tungsten telluride, 2D slab; GGA-PBEsol; CBM depth below vacuum: 3.82 eV
TiAl (Pmmm), (110) surface, 9.5 Å film; AM05; electron work function: 3.91 eV
SnGeO4 (P-421m), (100) surface, 6.9 Å film; GGA-PBEsol; valence band maximum below the vacuum level: 8.03 eV
Mg2Ag (P6_3/mmc); GGA-PBEsol; K_0: 36 GPa
4Hb-tantalum diselenide, 2D slab, 1L; LDA; density of states within about 0.2 eV of the Fermi energy: 0.606 states/eV per atom
ordered In0.4Ga0.4Al0.2As (Cm); SevenNet-l3i5 (machine-learned potential); V/N: 26.0 A^3/atom
ordered Si0.5Sn0.5(0001) surface (P6_3/mmc), H-capped slab of thickness 6.9 Å; HSE06@PBE; computed minimum direct band gap: 1.319 eV
PtBaSi3 (I4mm), barium-site strontium, sublattice concentration 1/5; LDA; density of states within about 0.4 eV of the Fermi energy: 0.324 states/eV per atom
V2Nb4C3N3 (C2/m); GGA-PBEsol; min. internuclear distance: 2.035 angstrom
Sn8AuPt(010) surface (C222), 11.8 Å thick film; GGA-PBE; electron work function: 4.03 eV
ordered Ge0.25Si0.75 (P3m1), silicon-site aluminum (site 8 of 9), sublattice concentration 1/36; HSEsol; computed largest energy gap near the Fermi level: 0.937 eV; computed occupied-unoccupied gap: 0.000 eV
Ti3CN2 (P-3m1), nitrogen-site boron, 25% B substitution; r²SCAN; lattice constant a: 3.034 angstrom; lattice constant c: 7.521 angstrom; doped-site bond distance d_avg, averaged over the 6 nearest neighbours: 2.221 angstrom; relative change in mean atomic volume: 3.097 %
ordered Hf0.5Ti0.5GeSi (F222), titanium-site zirconium, sublattice concentration 1/6; r²SCAN; ΔE_sub: -0.31 eV
chromium(III) oxychloride, chlorine-site selenium in a sheet, 12.5% Se substitution; GGA-PBE (remark: doubtful); valence band maximum below the vacuum level: 5.49 eV
Be4NiSi (F-43m), As substituting for Si, 1 in 8; GGA-PBEsol; ΔE_sub: 1.16 eV
SiCO4 (Cc); GGA-PBE; computed minimum direct band gap: 6.552 eV
ordered CaW0.5Mo0.5O4 (C2); PBE0@PBE; computed largest energy gap near the Fermi level: 5.815 eV; computed occupied-unoccupied gap: 5.815 eV
α-magnesium sulphate, magnesium-site copper, 25% Cu substitution; GGA-PBE; lattice constant a: 5.252 angstrom; unit-cell edge length b: 7.973 angstrom; lattice constant c: 6.646 angstrom; doped-site bond distance d_avg, averaged over the 6 nearest neighbours: 2.163 angstrom; relative change in mean atomic volume: 0.966 %
AgCs3O (P6_3/mmc); LDA (remark: doubtful); harmonic average of the effective mass of holes over crystal directions: 6.896 m₀
NiCoFe(11-20) surface (P3m1), 4.0 Å thick film; PET-OMat-S (machine-learned potential); γ_surf: 2.15 J/m²
ordered Sn0.5Si0.5O2 (Cmmm), neutral vacant silicon site, in-plane biaxial strain of +1.5%, (010)-oriented ({110} in the tetragonal setting), supercell size 24 atoms; GGA-PBEsol; average nearest-neighbor outward relaxation at the defect site: 0.252 angstrom; greatest distance moved by any host atom: 0.409 angstrom
magnesium silicon nitride(11-20) surface (P3m1), 9.3 Å thick film; r²SCAN; CBM depth below vacuum: 2.79 eV
WTaN2(100) surface (Imm2), 4.3 Å thick film; PET-OMat-S (machine-learned potential); γ_surf: 2.28 J/m²
FeAl2Co3 (P-3m1); PET-OMat-S (machine-learned potential); V/N: 11.6 A^3/atom
GeSiC2 (P-4m2), Sb substituting for Ge, 1 in 8; GFN1-xTB (tight binding); computed largest energy gap near the Fermi level: 1.890 eV; computed occupied-unoccupied gap: 0.000 eV
GaAgBr4 (C2/m), 2D slab, 2 layers thick; HSE06@PBE; CBM depth below vacuum: 4.58 eV
ordered MoS1.5Se0.5 (P-3m1), selenium-site iodine, sublattice concentration 1/6; LDA (remark: doubtful); total magnetic moment per cell: 0.250 μB; largest on-site spin moment: 0.039 μB
cesium hexafluorogermanate(110) surface (Fm-3m), 13.0 Å thick film; GGA-PBE; CBM depth below vacuum: 2.20 eV
cubic Laves phase CuBe2, copper-site nickel, sublattice concentration 1/8; r²SCAN (remark: doubtful: it includes the strain energy of another functional's geometry); ΔE_sub: -0.62 eV
PtSnS2Se2 (Pm), tin-site indium, sublattice concentration 1/4; PBE+D3(BJ); lattice constant a: 5.172 angstrom; unit-cell edge length b: 3.749 angstrom; lattice constant c: 6.451 angstrom; doped-site bond distance d_avg, averaged over the 6 nearest neighbours: 2.677 angstrom; relative change in mean atomic volume: -2.326 %
ordered Hf0.5Ti0.25Zr0.25O2 (P-42m); HSE; computed E_gap: 5.12 eV
B2NP (R3m), (11-20) surface, 5.8 Å film; PET-OMAD-S (machine-learned potential) (remark: doubtful: the cells may differ in a second way, such as a distortion that only some of them made, so their differences needn't come from the stated change); γ_surf: 0.37 J/m²